{"formula": "aluminium niobate", "sg": "No. 18", "xc": "SevenNet-l3i5 (machine-learned potential)", "formation energy [eV/atom]": -2.7}
{"formula": "Al1 Ga7 Se8", "sg": "No. 156", "xc": "vdW-DF2", "formation energy [eV/atom]": -0.6}
{"formula": "zircon scandium vanadate", "xc": "DFT (PBEsol)", "formation energy [eV/atom]": -3.0}
{"formula": "Cd1 Cl6 K2 Sn1", "sg": "No. 146", "xc": "r2SCAN+D3(BJ)", "remark": "doubtful: it includes the strain energy of another functional's geometry", "formation energy [eV/atom]": -1.7}
{"formula": "B4 Cu2 Mn1", "sg": "No. 71", "xc": "r2SCAN+rVV10", "remark": "doubtful", "formation energy [eV/atom]": 0.0}
{"formula": "HfAuGa", "sg": "P-62m", "xc": "MACE-MPA-0 (machine-learned potential)", "formation energy [eV/atom]": -0.5}
{"formula": "Ta4ZnSnC2", "sg": "P-6m2", "xc": "PET-OMAD-S (machine-learned potential)", "formation energy [eV/atom]": -0.4}
{"formula": "Ge4 Mo1 Ti1", "sg": "No. 22", "xc": "LAK", "remark": "doubtful: it includes the strain energy of another functional's geometry", "formation energy [eV/atom]": -0.1}